Computed values

PET-OMat-S (machine-learned potential) gives Mn2Fe2Ni3 (space group No. 160) a K0 of 131 GPa.
hybrid DFT (HSE06) gives BaSiN2O8 (space group No. 12) a volumetric mass density of 4.164 g/cm^3, an average nearest-neighbour interatomic distance of 1.507 Å, a length of lattice vector a of 7.320 Å, a lattice parameter b of 4.686 Å, a lattice constant c of 7.531 Å and an angle β between the conventional lattice vectors a and c of 97.21 degrees.
DFT (r2SCAN) gives Rh7Sn3 (space group C2/m) (at 6 GPa) a length of lattice vector a of 14.14 Å, a lattice parameter b of 4.012 Å, a lattice constant c of 5.525 Å, a volumetric mass density of 11.84 g/cm^3, an average nearest-neighbour interatomic distance of 2.680 Å and a distance from rhodium to the closest atom in its first coordination shell of 2.616 Å.
r2SCAN-L predicts that Lu4PAsSb2 (space group No. 10) (remark: doubtful: it includes the strain energy of another functional's geometry) has a formation energy of -1.37 eV/atom.
r2SCAN+D3(BJ) gives VSn2TaTe7Se (space group No. 6) (at 8 GPa) a largest Ta–ligand distance in the first coordination shell of 2.748 Å and a change in cell volume of -15.15 %.
r2SCAN+SOC gives monoclinic W18O49 an average DOS within approximately ±0.4 eV of the Fermi level of 0.185 states/eV per atom.
r2SCAN+D3(BJ) gives NbSe2 (space group P63/mmc) (-1% biaxial strain in the (0001) plane) a strain perpendicular to the (0001) plane of 0.502 %.
WC gives beta-MoGe2 a formation energy of -0.23 eV/atom.
WC predicts that PtAsS (space group P213) has a formation energy of -0.44 eV/atom.
DFT (r2SCAN) predicts that Hf3FeCu (space group Fmmm) (remark: doubtful) has a lattice constant c of 14.41 Å.
OFR2 gives Ta2Fe3Al (space group P4/mmm) a net magnetization of 0.17 Bohr magnetons per atom.
hybrid DFT (HSE06) gives TiW6Al (space group R-3m) a single-crystal elastic constant C33 of 455.6 GPa, a single-crystal elastic constant C44 of 82.55 GPa, an isotropic Poisson ratio (VRH) of 0.341, a longitudinal sound velocity vl (polycrystalline) of 5.022 km s⁻¹, a shear sound speed (polycrystalline) of 2.469 km s⁻¹ and an elastic Debye temperature θD of 330.2 K.